Calculated properties

When monolayer α-In₂Se₃ (tetrahedral side down) atop monolayer α-In₂Se₃ (tetrahedral side up) in the AcBbA BcCaB arrangement (under 2 GPa of vertical compressive stress, atomic planes lettered upward, capitals mark anions) is calculated with rev-vdW-DF2 (remark: not checked against measurements; a layer's own planes slip at some shifts, so it may keep its form only by symmetry), the valence band maximum relative to the vacuum above is -6.520 eV and the conduction band minimum relative to the vacuum above is -6.052 eV.

When the AbA–BcB–AbA–BaB stacking configuration of 4-layer WS₂ (stacking order: bottom → top, anions: uppercase) is calculated with optB86b-vdW (remark: not checked against measurements), the valence band maximum relative to the vacuum above is -5.325 eV and the conduction band minimum relative to the vacuum above is -4.184 eV.